First-principles data

As_Ga in the vicinity of the Al2O3/In0.5Ga0.5As(001) (As-terminated) interface, distance 5.4 Å into In0.5Ga0.5As from interface 2, As-terminated (001) lower face of In0.5Ga0.5As meeting Al2O3, site coordinated by 4 As by hybrid DFT (HSE06) (remark: one site in one model; this method missed its lab check) => vertical level above valence band of In0.5Ga0.5As (charge +2 to +1) 0.25 eV, relaxation energy after the vertical transition (charge +2 to +1) 0.19 eV, vertical level above valence band of In0.5Ga0.5As (charge +1 to +2) -0.16 eV, relaxation energy after the vertical transition (charge +1 to +2) 0.22 eV, mass-weighted displacement ΔQ between the charge states (+2/+1) 3.6 amu^½ Å